First-principles data

ωB97M-V/SMD//B3LYP-D4 with 12 explicit outer waters gives the aqueous half-reaction [TiCl(H2O)5]³⁺ + e⁻ ⇌ [TiCl(H2O)5]²⁺ (remark: the method's mean absolute error on like measurements is 0.19 V) an E⁰ vs. standard hydrogen electrode of 0.88 V.

ωB97M-V/SMD//B3LYP-D4 with no outer waters gives the aqueous half-reaction [SnF2(OH)4]²⁻ + 2 H⁺ + 2 e⁻ ⇌ [SnF2(OH)2]²⁻ + 2 H2O (remark: this method missed its lab check; the method's mean absolute error on like measurements is 0.49 V) an E⁰ vs. standard hydrogen electrode of -0.09 V.

LC-ωPBE-D3(BJ)/SMD//B3LYP-D4 with no outer waters and a literature proton hydration energy gives the aqueous half-reaction [Au(C2O4)(OH)(H2O)] + 2 e⁻ ⇌ [Au(C2O4)(OH)]²⁻ + H2O (ligand, in any protonation state: oxalate) (remark: the same calculation in ωB97M-V/SMD missed its lab check; the method's mean absolute error on like measurements is 0.44 V) an E⁰ vs. standard hydrogen electrode of 0.90 V.

ωB97M-V/SMD//B3LYP-D4 with 12 explicit outer waters predicts that the aqueous half-reaction [MoO3F2(H2O)]²⁻ + e⁻ ⇌ [MoO2F2(OH)2]³⁻ (remark: the method's mean absolute error on like measurements is 0.19 V) has an E⁰ vs. standard hydrogen electrode of -0.91 V.

PBE0-D3(BJ)/SMD//B3LYP-D4 with no outer waters gives the aqueous half-reaction [RuO(OH)4] + H2O + 2 H⁺ + 2 e⁻ ⇌ [Ru(OH)4(H2O)2] (remark: the same calculation in ωB97M-V/SMD missed its lab check; the method's mean absolute error on like measurements is 0.38 V) an E⁰ vs. standard hydrogen electrode of 0.88 V.

ωB97M-V/SMD//B3LYP-D4 with 12 explicit outer waters predicts that the aqueous half-reaction [SnF(H2O)5]³⁺ + 2 e⁻ ⇌ [SnF(H2O)3]⁺ + 2 H2O (remark: the method's mean absolute error on like measurements is 0.19 V) has an E⁰ vs. standard hydrogen electrode of 0.29 V.

r2SCAN-D4/SMD//B3LYP-D4 with no outer waters and a literature proton hydration energy predicts that the aqueous half-reaction [Cu(NCS)(H2O)5]⁺ + e⁻ ⇌ [Cu(NCS)(H2O)3] + 2 H2O (ligand, in any protonation state: thiocyanate) (remark: the same calculation in ωB97M-V/SMD missed its lab check; the method's mean absolute error on like measurements is 0.26 V) has an E⁰ vs. standard hydrogen electrode of 0.49 V.

ωB97M-V/SMD//B3LYP-D4 with no outer waters and a literature proton hydration energy gives the aqueous [VF2(H2O)4]⁺/[VF2(H2O)4] redox couple (remark: this method missed its lab check; the method's mean absolute error on like measurements is 0.49 V) an E⁰ vs. standard hydrogen electrode of -0.68 V.